First-principles data

tetragonal HfZr2SiO8 (I-42m), pressurized to 20 GPa | CAM-B3LYP | calculated energy band gap 9.24 eV
tetragonal CsRbCa2P2 (P4mm) | r²SCAN | calculated energy band gap 1.99 eV
orthorhombic InGaTe3 (Cmc2_1) | DD-RSH-CAM | calculated energy band gap 1.14 eV
monoclinic Ti10CdIn (C2/m) | PBEsol+DMFT | calculated energy band gap 0.00 eV
tetragonal MgZnSe2 (P-4m2) | r²SCAN | calculated energy band gap 2.44 eV
Cs3Br2I (P-3m1) | HSE06 | calculated energy band gap 4.86 eV
tetragonal RbCl2F (P4/mmm), +1% uniaxial deformation along [100] | B3LYP | calculated energy band gap 4.18 eV
tetragonal BaMn2Sb2O (P4/mmm) | GGA-PBEsol | calculated energy band gap 0.00 eV
tetragonal GaAl2P2Sb (I-4m2) | PBEsol+D3 | calculated energy band gap 0.91 eV
monoclinic Sc2InYN4 (C2/m) | r²SCAN | calculated energy band gap 1.33 eV
Na2CaHfTe4 (P2/m), at 8 GPa | revM11 | calculated energy band gap 4.80 eV
Ga4AlSb5 (Imm2) | r2SCAN0 | calculated energy band gap 1.77 eV [expt.: Al0.2Ga0.8Sb (alloy, F-43m): band gap = 0.94 eV (300 K, cast ingot, p-type 8.6e17 to 2.8e18 cm-3, optical)]
ZnTe, +1.6% uniaxial deformation along [111] | DD-r2SCANH | calculated energy band gap 2.40 eV [expt.: unstrained ZnTe (cubic, F-43m): band gap = 2.28 eV (300 K, direct)]
tetragonal Mg5Se2Te3 (I-4m2), +0.8% uniaxial deformation along [001] | r²SCAN | calculated energy band gap 2.81 eV
monoclinic TaNbAs2 (Pc) | r2SCAN+rVV10 | calculated energy band gap 0.00 eV
Mg4S2SeTe (I-42m) | AM05 | calculated energy band gap 2.23 eV
monoclinic SrPb2Br5Cl (Cm) | r²SCAN | calculated energy band gap 3.83 eV
Ga2AlAs3 (C222) | evGW@r2SCAN | calculated energy band gap 1.81 eV
monoclinic AgCdAlSe3 (Cm) | HSE12 | calculated energy band gap 1.65 eV
trigonal CsLiTiF6 (P312) | HSE06 | calculated energy band gap 7.03 eV
tetragonal AlGaSe5 (I-4), pressurized to 0.5 GPa | HSE12s | calculated energy band gap 2.40 eV
LiScRhAs (F-43m) | mTASK | calculated energy band gap 1.00 eV
trigonal Zr3PtS4Se4 (P3m1) | HSE06+D3(BJ) | calculated energy band gap 1.05 eV
rhombohedral BeCu4S4Te (R3m) | GGA-PBEsol | calculated energy band gap 0.00 eV